Calculated properties

Q: What does r²SCAN+rVV10 give for ScBr3 [No. 148] (at 300 K)?
A: The phonon thermal conductivity along the a axis is 2.3 W/m-K, the lattice thermal conductivity along [010] is 2.3 W/m-K and the lattice thermal conductivity along the c axis is 0.69 W/m-K.

Task: estimate the HSE06 + spin-orbit coupling result for electrons in Y2GeNbN5 [No. 36].
Answer: maximum S²σ/τ at room temperature 3.9 ×10¹⁰ W/(m K² s), maximum S²σ/τ at 600 K 11 ×10¹⁰ W/(m K² s) and maximum S²σ/τ at 900 K 20 ×10¹⁰ W/(m K² s)

Q: What does r²SCAN+U give for ordered Ba0.5Ca0.5CoF4 [No. 2]?
A: The r.m.s. amplitude of vibration of cobalt parallel to the a axis at 298 K is 0.112 angstrom, the square root of the b-axis mean-square displacement of Co at 298 K is 0.099 angstrom, the rms displacement of Co along c at 298 K is 0.094 angstrom, the r.m.s. amplitude of vibration of fluorine parallel to the a axis at 298 K is 0.131 angstrom, the square root of the b-axis mean-square displacement of F at 298 K is 0.131 angstrom and the rms displacement of F along c at 298 K is 0.120 angstrom.

Q: What does r²SCAN+U and HSE06 give for MgMo2O2(PO4)2 [No. 1]?
A: The maximum squared thickness-shear coupling factor is 3.2 %, the highest transverse thin-film piezoelectric coefficient e_31,f is 0.70 C m⁻² and the maximum energy harvesting figure of merit is 3.4 GPa.

Q: What does r²SCAN give for Ca5Ga2N4 [No. 64] (at 600 K)?
A: The median mean free path (MFP) of heat-conducting phonons is 17 nm, the median group speed of heat-conducting phonon modes is 3.4 km s⁻¹ and the median relaxation time of heat-carrying phonons is 5.0 ps.

Task: estimate the r²SCAN result for huntite-type TbAl3(BO3)4.
Answer: Tb RMS displacement per axis at 298 K 0.071 angstrom, Al RMS displacement per axis at 298 K 0.059 angstrom, B RMS displacement per axis at 298 K 0.063 angstrom and O RMS displacement per axis at 298 K 0.072 angstrom

Task: estimate the r²SCAN result for NH4CsF2 [Pnma].
Answer: r.m.s. amplitude of vibration of cesium parallel to the a axis at 298 K 0.175 angstrom, square root of the b-axis mean-square displacement of Cs at 298 K 0.149 angstrom, rms displacement of Cs along c at 298 K 0.179 angstrom, r.m.s. amplitude of vibration of nitrogen parallel to the a axis at 298 K 0.173 angstrom, square root of the b-axis mean-square displacement of N at 298 K 0.164 angstrom and rms displacement of N along c at 298 K 0.174 angstrom

Q: What does r²SCAN + spin-orbit coupling give for holes in CuGa2AsTe2 [No. 119] (remark: The undoped crystal's own electrons and holes change the coefficient by 10 μV/K or more up to 10¹⁹ per cm³ at 600 K and up to 10¹⁹ at 900 K, and the second set's often at heavier doping and lower temperature too. Those values, of which some even have their sign reversed, hang on the gap, and on giving electrons and holes the same relaxation time. r2SCAN usually makes a gap too narrow. HSE06 gives these bands a gap of 0.77 eV)?
A: The thermoelectric power (TEP) at 600 K with doping of 1e+18 per cubic centimetre is 96 uV/K, the thermoelectric power (TEP) at 600 K with doping of 1e+19 per cubic centimetre is 326 uV/K, the thermoelectric power (TEP) at 600 K with doping of 1e+20 per cubic centimetre is 176 uV/K and the thermoelectric power (TEP) at 600 K with doping of 1e+21 per cubic centimetre is 82 uV/K.

Task: estimate the HSE06 + spin-orbit coupling result for electrons in CH4CsN3 [No. 62].
Answer: thermoelectric power (TEP) at 900 K with doping of 1e+18 per cubic centimetre -766 uV/K, thermoelectric power (TEP) at 900 K with doping of 1e+19 per cubic centimetre -568 uV/K, thermoelectric power (TEP) at 900 K with doping of 1e+20 per cubic centimetre -368 uV/K and thermoelectric power (TEP) at 900 K with doping of 1e+21 per cubic centimetre -164 uV/K

Q: What does r²SCAN give for CrSi2-type NbGe2?
A: The orientation-averaged linear expansion coefficient α(300 K) is 9.8 ppm/°C, the linear thermal expansivity α averaged over the range 300–1000 K is 10.2 ppm/°C, the fully quasi-harmonic thermal expansion coefficient at room temperature is 10.3 ppm/°C, the mode-averaged Grüneisen parameter ⟨γ⟩ at room temperature is 1.82, the (∂P/∂T)_V at room temperature is 4.4 MPa/K and the volumetric expansion from zero-point vibrations relative to the static lattice is 0.40 % of volume.

Task: estimate the r²SCAN result for LaCuSeS [No. 14].
Answer: closest Cu–S contact distance 2.30 angstrom, closest Cu–Se contact distance 2.48 angstrom and closest La–S contact distance 2.89 angstrom

Task: estimate the r²SCAN + spin-orbit coupling result for holes in Ba3Te2Se [No. 164].
Answer: thermoelectric power (TEP) at room temperature with doping of 1e+18 per cubic centimetre 445 uV/K, thermoelectric power (TEP) at room temperature with doping of 1e+19 per cubic centimetre 259 uV/K, thermoelectric power (TEP) at room temperature with doping of 1e+20 per cubic centimetre 122 uV/K and thermoelectric power (TEP) at room temperature with doping of 1e+21 per cubic centimetre 42 uV/K